Computed values

At the PBE level, Mo2IrCu (P4mm) (remark: doubtful: it includes the strain energy of another functional's geometry) shows a formation energy per atom of 0.15 eV/atom.
According to r2SCAN, MoTaW2 (P4mm) has a formation energy per atom of -0.12 eV/atom.
At the PET-OMAD-S (machine-learned potential) level, SnHgS2 (P-4m2) shows a formation energy per atom of -0.14 eV/atom.
At the PBE level, Sc2BC2 (I4/mmm) shows a formation energy per atom of -0.65 eV/atom.